Computed values

formula	system	functional	remark	ionization energy [eV]
BN	sheet	HSEsol	-	6.68
WMoSe4	sheet	DFT (PBE)	-	5.16
CdSb2SnS6	sheet	DFT (PBEsol)	-	5.66
Sn5S9Se	sheet, +3% biaxial strain in its plane	r2SCAN meta-GGA	doubtful	6.93